First-principles data

r2SCAN on HSE06 geometries predicts that a nearest-neighbor v_O–v_Zr pair in m-zirconia (charge -1, spin 1/2, on the O site with 3 Zr at a mean 2.09 Å, about C1 symmetry, nucleus: O with 2 Zr at 1.93 to 2.00 Å, 2.82 Å from the atom with the most spin) (remark: this charge is never the stable one; in a test radical the isotropic part was over 25% off the all-electron value) has an isotropic hyperfine parameter a for ¹⁷O of -11.7 MHz and an axial component of the ¹⁷O hyperfine tensor, (A∥ − A_iso)/2 of -6.65 MHz. PBEsol on HSE06 geometries predicts that a vacancy of Ge in α-quartz GeO2 (P3121) (charge -1, spin 1/2, about C1 symmetry, nucleus: O with 1 Ge at 1.77 Å, with the most spin) (remark: this charge is never the stable one; another electronic state than HSE06's) has an isotropic hyperfine parameter a for ¹⁷O of -13.3 MHz, an axial component of the ¹⁷O hyperfine tensor, (A∥ − A_iso)/2 of 55.8 MHz, a nuclear quadrupole coupling constant of ¹⁷O of 12.3 MHz and a spin density integrated over the atom's Voronoi cell of 0.782 electrons. PBEsol on HSE06 geometries gives As on Si's site next to P on Si's site in α-quartz SiO2 (P3221) (charge -1, spin 1/2, about C1 symmetry, nucleus: O with 2 Si at 1.61 to 1.64 Å, 3.19 Å from the atom with the most spin) (remark: this charge is never the stable one) an isotropic hyperfine parameter a for ¹⁷O of -11.0 MHz, an axial component of the ¹⁷O hyperfine tensor, (A∥ − A_iso)/2 of -3.62 MHz, a nuclear quadrupole coupling constant of ¹⁷O of -5.15 MHz and a spin density integrated over the atom's Voronoi cell of 0.040 electrons. HSE06 predicts that a vacancy of O next to a vacancy of O in cubic Y2O3 (Ia-3) (charge -1, spin 1/2, about C2 symmetry, nucleus: O with 4 Y at 2.24 to 2.29 Å, 4.29 Å from the atom with the most spin, mean of 2 alike) has an isotropic hyperfine parameter a for ¹⁷O of -8.74 MHz, an axial component of the ¹⁷O hyperfine tensor, (A∥ − A_iso)/2 of -1.60 MHz, a nuclear quadrupole coupling constant of ¹⁷O of -0.81 MHz, a η_Q of 0.53, a spin density integrated over the atom's Voronoi cell of 0.034 electrons and an integrated s spin density inside the atomic PAW sphere of 0.001 electrons. DD-PBE0 on HSE06 geometries predicts that an O_i center in HfZrO4 (HZO) (Pc, no. 7) (polar orthorhombic phase, Hf and Zr in alternate (001) planes, charge +1, spin 1/2, about C1 symmetry, nucleus: O with 2 Hf at 2.06 to 2.16 Å and 1 Zr at 2.14 Å, 2.54 Å from the atom with the most spin) (remark: this charge is never the stable one) has an isotropic hyperfine parameter a for ¹⁷O of -8.40 MHz, an axial component of the ¹⁷O hyperfine tensor, (A∥ − A_iso)/2 of -6.30 MHz, a nuclear quadrupole coupling constant of ¹⁷O of 2.28 MHz and a spin density integrated over the atom's Voronoi cell of 0.036 electrons. HSE06 predicts that interstitial H next to interstitial O in hexagonal La2O3 (P-3m1) (charge 0, spin 1/2, about Cs symmetry, nucleus: O with 1 O at 2.02 Å and 4 La at 2.32 to 2.54 Å, with the most spin) (remark: this charge is never the stable one) has an isotropic hyperfine parameter a for ¹⁷O of -101 MHz, an axial component of the ¹⁷O hyperfine tensor, (A∥ − A_iso)/2 of -81.0 MHz, a nuclear quadrupole coupling constant of ¹⁷O of -7.59 MHz, a η_Q of 0.14, a spin density integrated over the atom's Voronoi cell of 0.501 electrons and an integrated s spin density inside the atomic PAW sphere of 0.015 electrons. r2SCAN on HSE06 geometries gives a nearest-neighbor O_i–O_i pair in 4H-silicon carbide (P6_3mc, no. 186) (4H polytype, charge +1, spin 1/2, about Cs symmetry, nucleus: O with 1 C at 1.39 Å and 2 Si at 1.70 to 1.71 Å, part of the defect, 1.39 Å from the atom with the most spin) (remark: this charge is never the stable one; in a test radical the isotropic part was over 25% off the all-electron value) an isotropic hyperfine parameter a for ¹⁷O of -24.3 MHz and an axial component of the ¹⁷O hyperfine tensor, (A∥ − A_iso)/2 of -5.69 MHz. HSE06 gives a nearest-neighbor Al_Si–v_O pair in sinoite (disilicon dinitride oxide) (charge 0, spin 1/2, about C1 symmetry, nucleus: O with 2 Si at 1.62 to 1.63 Å, 3.72 Å from the atom with the most spin, mean of 2 alike) (remark: this charge is never the stable one) an isotropic hyperfine parameter a for ¹⁷O of -4.04 MHz, an axial component of the ¹⁷O hyperfine tensor, (A∥ − A_iso)/2 of -0.47 MHz, a nuclear quadrupole coupling constant of ¹⁷O of -5.42 MHz, a η_Q of 0.08, a spin density integrated over the atom's Voronoi cell of 0.003 electrons and a p-orbital spin population in the atom's PAW sphere of 0.002 electrons. r2SCAN on HSE06 geometries gives a nearest-neighbor v_Hf–v_O pair in monoclinic hafnium oxide (charge -1, spin 1/2, on the O site with 3 Hf at a mean 2.08 Å, about C1 symmetry, nucleus: O with 4 Hf at 2.14 to 2.26 Å, 2.74 Å from the atom with the most spin) (remark: this charge is never the stable one; in a test radical the isotropic part was over 25% off the all-electron value) an isotropic hyperfine parameter a for ¹⁷O of -6.26 MHz and an axial component of the ¹⁷O hyperfine tensor, (A∥ − A_iso)/2 of -3.91 MHz. PBEsol on HSE06 geometries gives an Al_Si center in hafnon (hafnium silicate) (charge 0, spin 1/2, about Cs symmetry, nucleus: O with 1 Si at 1.63 Å and 2 Hf at 2.11 to 2.30 Å, 2.79 Å from the atom with the most spin, mean of 2 alike) (remark: a lower, rearranged state exists) an isotropic hyperfine parameter a for ¹⁷O of -2.23 MHz, an axial component of the ¹⁷O hyperfine tensor, (A∥ − A_iso)/2 of -6.36 MHz, a nuclear quadrupole coupling constant of ¹⁷O of 2.29 MHz and a spin density integrated over the atom's Voronoi cell of 0.039 electrons. DD-PBE0 on HSE06 geometries gives a Mg_Ga center in β-gallium oxide (C2/m, no. 12) (charge +1, spin 1, on the Ga site with 6 O at a mean 2.00 Å, about C1 symmetry, nucleus: O with 2 Ga at 1.92 to 2.09 Å and 1 Mg at 2.15 Å, with the most spin) an isotropic hyperfine parameter a for ¹⁷O of -26.6 MHz, an axial component of the ¹⁷O hyperfine tensor, (A∥ − A_iso)/2 of -65.6 MHz, a nuclear quadrupole coupling constant of ¹⁷O of -14.5 MHz and a spin density integrated over the atom's Voronoi cell of 0.894 electrons. r2SCAN on HSE06 geometries gives a C_O center in wurtzite zinc oxide (P6_3mc, no. 186) (charge -1, spin 1/2, about C1 symmetry, nucleus: O with 4 Zn at 1.96 to 2.04 Å, 3.19 Å from the atom with the most spin) (remark: in a test radical the isotropic part was over 25% off the all-electron value) an isotropic hyperfine parameter a for ¹⁷O of -26.2 MHz and an axial component of the ¹⁷O hyperfine tensor, (A∥ − A_iso)/2 of -6.43 MHz. DD-PBE0 on HSE06 geometries gives an As_O center in corundum (alumina) (charge 0, spin 1/2, about C2 symmetry, nucleus: O with 4 Al at 1.85 to 1.95 Å, 2.96 Å from the atom with the most spin, mean of 2 alike) an isotropic hyperfine parameter a for ¹⁷O of -8.93 MHz, an axial component of the ¹⁷O hyperfine tensor, (A∥ − A_iso)/2 of -2.30 MHz, a nuclear quadrupole coupling constant of ¹⁷O of -2.61 MHz and a spin density integrated over the atom's Voronoi cell of 0.016 electrons. DD-PBE0 on HSE06 geometries gives interstitial H next to interstitial O in InGaZnO4 (P2/m) (Ga and Zn ordered in rows, charge 0, spin 1/2, about C1 symmetry, nucleus: O with 1 Ga at 1.84 Å and 2 Zn at 1.95 to 2.02 Å, 2.33 Å from the atom with the most spin) (remark: this charge is never the stable one) an isotropic hyperfine parameter a for ¹⁷O of -57.8 MHz, an axial component of the ¹⁷O hyperfine tensor, (A∥ − A_iso)/2 of -31.9 MHz, a nuclear quadrupole coupling constant of ¹⁷O of 3.40 MHz and a spin density integrated over the atom's Voronoi cell of 0.186 electrons. r2SCAN on HSE06 geometries predicts that an Al_Ti center in tetragonal strontium titanate (I4/mcm, no. 140) (charge 0, spin 1/2, about C1 symmetry, nucleus: O with 1 Al at 1.92 Å, 1 Ti at 2.16 Å and 3 Sr at 2.75 to 2.81 Å, with the most spin) (remark: this charge is never the stable one; some of the distortion may be the host's own; in a test radical the isotropic part was over 25% off the all-electron value) has an isotropic hyperfine parameter a for ¹⁷O of -63.6 MHz and an axial component of the ¹⁷O hyperfine tensor, (A∥ − A_iso)/2 of -82.0 MHz.